{"compound": "Na2Re3S6", "space_group": "C2/c", "method": "r2SCAN shifted to the HSE06 gap", "n(589 nm) at 14° from the a axis": 3.11, "index of refraction for b-polarized light (589 nm)": 3.18, "refractive index n for 589 nm light polarised at 11° to the c axis": 3.18}
{"compound": "CuYCaS3", "space_group": "Cmcm, no. 63", "method": "r2SCAN meta-GGA", "average atomic basin volume of calcium from Bader analysis [Å³]": 13.9, "average atomic basin volume of yttrium from Bader analysis [Å³]": 14.0, "average atomic basin volume of copper from Bader analysis [Å³]": 13.1, "average atomic basin volume of sulfur from Bader analysis [Å³]": 27.6}